Calculated properties

Li3Mg2TaO6 [C2/m] by r2SCAN+U, scaled to measurement -> Mn⁴⁺ ²E line position calculated with r²SCAN+U 1.84 eV